trigonal GeSi₃ (P3m1), Al_Si center (next to 1 Ge and 3 Si), 1 of 27 replaced by MACE-MPA-0 (machine-learned potential) => substitution energy E_sub 0.4 eV
rhombohedral CNTiZr (R3m), Hf_Zr center, 1 of 7 replaced by MACE-MPA-0 (machine-learned potential) => substitution energy E_sub -0.3 eV
orthorhombic CdO₄SiZn (I2₁2₁2₁), P_O center (site 2 of 2), 1 of 16 replaced by SevenNet-0+D3(BJ) (machine-learned potential) => substitution energy E_sub 4.5 eV
monoclinic Al₂Pt₃Zn₃ (Pm), Pb_Al center (12-fold site), 1 of 8 replaced by r2SCAN+SOC (remark: doubtful: it includes the strain energy of another functional's geometry) => substitution energy E_sub 3.0 eV
cassiterite (O₂Sn), Cl_O center, 1 of 16 replaced by PBEsol => substitution energy E_sub 3.2 eV
monoclinic NbTe₂, Ta_Nb center (site 1 of 2), 1 of 9 replaced by PBE+D3(BJ) => substitution energy E_sub 0.4 eV
monoclinic Mg₅O₆Zn (C2/m), In_Mg center (site 3 of 3), 1 of 10 replaced by optB88-vdW (remark: doubtful: it includes the strain energy of another functional's geometry) => substitution energy E_sub 5.3 eV
trigonal Mg₂Pb₃S₆Sn (P3m1), Sb_S center (site 2 of 6), 1 of 18 replaced by PBEsol (remark: doubtful: it includes the strain energy of another functional's geometry) => substitution energy E_sub 2.4 eV
orthorhombic Cd₂Mg₂SeTe₃ (Amm2), P_Se center, 1 of 4 replaced by PET-OMat-S (machine-learned potential) => substitution energy E_sub 1.6 eV
tetragonal BeO₄Te (I4̄), Au_Be center, 1 of 5 replaced by PBEsol => substitution energy E_sub 6.9 eV
rock salt CZr, Hf_Zr center, 1 of 16 replaced by revPBE (remark: doubtful: it includes the strain energy of another functional's geometry) => substitution energy E_sub -0.2 eV
rhombohedral InSSbTe₂ (R3m), P_Te center (6-fold site), 1 of 14 replaced by PBE+D3(BJ) => substitution energy E_sub 0.9 eV
tetragonal CoPdSi₄ (P4/mmm), Cu_Pd center, 1 of 4 replaced by PBEsol => substitution energy E_sub 1.3 eV
trigonal AlAs₂Ga₂Sb (P3m1), Cd_Al center, 1 of 4 replaced by LDA => substitution energy E_sub 0.9 eV
LiNbO2 (P63/mmc), F substituting for O, 1 in 16 by optB88-vdW (remark: doubtful: it includes the strain energy of another functional's geometry) => substitution energy E_sub 1.9 eV
trigonal AlGaInP₃ (P3m1), Mg_In center, ε_biaxial = +1%, strain plane (0001) in the ordered-cell basis, doping level 1/4 by SevenNet-l3i5 (machine-learned potential) => substitution energy E_sub -0.5 eV